revPBE+D3(BJ) predicts that Al3As2Sb (P3m1) has a hole eff. mass (directional harmonic avg.) of 0.245 m_0, a shear modulus (VRH average) of 37.81 GPa, a modulus of elasticity (Hill average) of 95.83 GPa, an elastic constant C11 of 126.0 GPa and an elastic constant C12 of 42.50 GPa.
LDA gives rhombohedral ScZnGaO4 (R3m) (remark: doubtful) a hole eff. mass (directional harmonic avg.) of 1.286 m_0.
r²SCAN predicts that rhombohedral BaHgS2 (R-3m) has a hole eff. mass (directional harmonic avg.) of 0.844 m_0, an elastic constant C11 of 29.56 GPa, an elastic constant C12 of 19.02 GPa, an elastic constant C13 of 24.65 GPa and an elastic constant C33 of 70.28 GPa.
MS2 gives trigonal titanium orthosilicate (P321) (remark: doubtful) a hole eff. mass (directional harmonic avg.) of 2.331 m_0.
rev-vdW-DF2 gives trigonal SnZrSe4 (P-3m1) (remark: doubtful: the gap is so narrow that the bands may be inverted) a hole eff. mass (directional harmonic avg.) of 0.505 m_0.
optB88-vdW gives rhombohedral ordered K0.5Li0.5NbO3 (R3) (remark: doubtful) a hole eff. mass (directional harmonic avg.) of 2.588 m_0.
PBE predicts that tetragonal ordered Sr0.5Ba0.5TiO3 (P4/mmm) (in the unit cell of SrBaHf2O6) (remark: doubtful) has a hole eff. mass (directional harmonic avg.) of 1.303 m_0.
LDA gives BaPbZr2O6 (Amm2) (remark: doubtful) a hole eff. mass (directional harmonic avg.) of 1.387 m_0.
PBEsol predicts that high quartz (silicon dioxide) (remark: doubtful) has a hole eff. mass (directional harmonic avg.) of 2.971 m_0.
PBE predicts that monoclinic ordered In0.5GaAl0.5O3 (Cm) (biaxially strained by -1.6% in the (001) plane) (remark: doubtful) has a hole eff. mass (directional harmonic avg.) of 5.186 m_0.
SCAN gives monoclinic ordered Ge0.25Si0.75 (Cm) a hole eff. mass (directional harmonic avg.) of 0.276 m_0.
PBE predicts that tetragonal PbCdF4 (P4/mmm) has a hole eff. mass (directional harmonic avg.) of 2.342 m_0, a shear modulus (VRH average) of 18.64 GPa, a modulus of elasticity (Hill average) of 51.84 GPa, an elastic constant C11 of 107.9 GPa and an elastic constant C12 of 67.76 GPa.
PBEsol gives orthorhombic ordered Al0.5Ga0.5P0.5As0.5 (Pmc21) (+1.2% shear, axes [001] and [010]) a hole eff. mass (directional harmonic avg.) of 0.268 m_0, a total energy per atom referenced to zero strain of 0.342 meV/atom and a shear stress τ of 0.425 GPa.
revPBE predicts that trigonal ordered Mg0.5Cd0.5Sn2O3 (P3m1) has a hole eff. mass (directional harmonic avg.) of 1.735 m_0.
PBEsol gives cubic ordered SrZr0.5Ti0.5O3 (Fm-3m) (+2% (111) biaxial strain, out-of-plane dimension fixed) a hole eff. mass (directional harmonic avg.) of 1.260 m_0, a total energy per atom referenced to zero strain of 11.94 meV/atom and an average in-plane stress (σ_xx + σ_yy)/2 (tensile > 0) of 7.448 GPa.
LDA gives a sheet of tungsten diselenide (in the unit cell of WS2) a hole eff. mass (directional harmonic avg.) of 0.524 m_0.
PBE gives In5AlP6 (P-4m2) (+2.4% uniaxial strain along [001]) a hole eff. mass (directional harmonic avg.) of 0.139 m_0, a total energy per atom referenced to zero strain of 2.775 meV/atom and a σ_uniaxial (tensile > 0) of 1.495 GPa.
GFN1-xTB (tight binding) gives wurtzite boron phosphide (P63mc) (+1% (0001) biaxial strain, out-of-plane dimension fixed) a hole eff. mass (directional harmonic avg.) of 0.285 m_0, a total energy per atom referenced to zero strain of 3.186 meV/atom and an average in-plane stress (σ_xx + σ_yy)/2 (tensile > 0) of 4.171 GPa.
PBE predicts that orthorhombic TiWO5 (Pmc21) (+0.75% shear, axes [001] and [010]) (remark: doubtful: the cell may not be fully relaxed) has a hole eff. mass (directional harmonic avg.) of 1.739 m_0.
rev-vdW-DF2 predicts that W2Mo2SeTe7 (P3m1) (-3% biaxial strain in the (0001) plane) (remark: doubtful) has a hole eff. mass (directional harmonic avg.) of 0.758 m_0 and a total energy per atom referenced to zero strain of 24.00 meV/atom.
LDA predicts that tetragonal GeZrO3 (I4/m) (pressurized to 1 GPa) (remark: doubtful) has a hole eff. mass (directional harmonic avg.) of 1.679 m_0.
PBE gives trigonal ordered PbHgS1.5Se0.5 (P3m1) a hole eff. mass (directional harmonic avg.) of 0.227 m_0.
r²SCAN gives monoclinic SnWO5 (C2) a hole eff. mass (directional harmonic avg.) of 3.119 m_0.
MS2 gives rhombohedral Al6WO12 (R-3) (remark: doubtful) a hole eff. mass (directional harmonic avg.) of 0.996 m_0.